tetragonal HLuO<sub>2</sub> (I4/m) by DFT (r2SCAN) → magnetic moment per atom 0.0 μB/atom
hexagonal Ag<sub>2</sub>F<sub>6</sub>Th (P-62m) by r2SCAN+rVV10 → magnetic moment per atom 0.0 μB/atom
tetragonal Ta<sub>2</sub>Te (P4/nmm) by r2SCAN+rVV10 → magnetic moment per atom 0.0 μB/atom
spinel Hf<sub>3</sub>N<sub>4</sub> by r2SCANh → magnetic moment per atom 0.0 μB/atom
tetragonal AlLaMgPd<sub>2</sub> (P4/nmm) by DFT (r2SCAN) → magnetic moment per atom 0.0 μB/atom
Rh6CuIn5 (C2/m) by DFT (PBEsol) → magnetic moment per atom 0.0 μB/atom
trigonal AgCuLu<sub>2</sub>S<sub>4</sub> (P3m1) by DFT (r2SCAN) → magnetic moment per atom 0.0 μB/atom
Ni6Sc2O9 (P-31m) by hybrid DFT (HSE06) → magnetic moment per atom 0.0 μB/atom
triclinic Al<sub>15</sub>Gd<sub>16</sub>O<sub>47</sub>Sc (P1) by DFT (r2SCAN) → magnetic moment per atom 0.0 μB/atom
tetragonal Ge<sub>24</sub>K<sub>2</sub>Li<sub>4</sub>P<sub>24</sub>Sr (P4/m) by r2SCAN+rVV10 → magnetic moment per atom 0.0 μB/atom
rhombohedral Bi<sub>3</sub>InO<sub>6</sub> (R-3) by r2SCAN+rVV10 → magnetic moment per atom 0.0 μB/atom
cubic Cu<sub>3</sub>Li<sub>3</sub>P<sub>4</sub>W (P-43m) by r2SCAN+rVV10 → magnetic moment per atom 0.0 μB/atom
Mn3Fe7B10 (Pccn) by DFT (r2SCAN) → magnetic moment per atom 1.0 μB/atom
triclinic Cs<sub>2</sub>O<sub>25</sub>S<sub>8</sub> (P-1) by r2SCAN+rVV10 → magnetic moment per atom 0.0 μB/atom
Bi3O4I (Pna21) by r2SCAN+rVV10 → magnetic moment per atom 0.0 μB/atom
tetragonal CoNaNi<sub>2</sub>O<sub>6</sub> (I4<sub>1</sub>/amd) by r2SCAN+U+rVV10 → magnetic moment per atom 0.0 μB/atom
tetragonal SbSn<sub>2</sub>Y<sub>3</sub>Zr<sub>2</sub> (I4/mmm) by DFT (r2SCAN) (remark: the magnetic order is undecided) → magnetic moment per atom 0.0 μB/atom
CuZn6Be6InS14 (R3) by r2SCANh → magnetic moment per atom 0.0 μB/atom
rhombohedral O<sub>11</sub>V<sub>2</sub>W<sub>2</sub> (R-3m) by r2SCAN+D4 → magnetic moment per atom 0.0 μB/atom
orthorhombic As<sub>3</sub>In<sub>5</sub>P<sub>2</sub> (Cmc2<sub>1</sub>) by DFT (r2SCAN) → magnetic moment per atom 0.0 μB/atom
rhombohedral BiLaNd<sub>6</sub>O<sub>12</sub> (R-3) by r2SCAN+rVV10 (remark: 4f moments left out) → magnetic moment per atom 0.0 μB/atom
trigonal Au<sub>20</sub>Co<sub>18</sub>Ge<sub>3</sub> (P-3) by DFT (r2SCAN) (remark: the magnetic order is undecided) → magnetic moment per atom 0.8 μB/atom
tetragonal BiPt<sub>2</sub>Sm<sub>3</sub>Y<sub>2</sub> (I-42m) by DFT (r2SCAN) (remark: 4f moments left out) → magnetic moment per atom 0.0 μB/atom
tetragonal HfO<sub>20</sub>Si<sub>8</sub>Sr<sub>2</sub> (I422) by PBE0 → magnetic moment per atom 0.0 μB/atom
monoclinic HfLa<sub>2</sub>NiO<sub>6</sub> (P2<sub>1</sub>/c) by r2SCAN+U+rVV10 → magnetic moment per atom 0.0 μB/atom
V2Ni4Cu3 (C2/m) by DFT (r2SCAN) (remark: the magnetic order is undecided) → magnetic moment per atom 0.0 μB/atom
trigonal Cl<sub>6</sub>MgSr<sub>2</sub> (P-3) by r2SCAN+rVV10 → magnetic moment per atom 0.0 μB/atom
cubic NiSiZn (F-43m) by DFT (r2SCAN) → magnetic moment per atom 0.0 μB/atom
monoclinic IrN<sub>24</sub>P<sub>7</sub>Zn<sub>16</sub> (Pm) by r2SCANh → magnetic moment per atom 0.0 μB/atom
monoclinic GaS (C2/m) by r2SCAN+rVV10 → magnetic moment per atom 0.0 μB/atom
chalcopyrite AlCuS<sub>2</sub> by HSE06+D3 → magnetic moment per atom 0.0 μB/atom
Zr2ON2 (C2/m) by DFT (r2SCAN) → magnetic moment per atom 0.0 μB/atom